Computed values

CO2 [P4_2/mnm] was studied in mBEEF (remark: doubtful: it includes the strain energy of another functional's geometry), where its energy relative to the Pa-3 phase equals 7.68 meV atom⁻¹.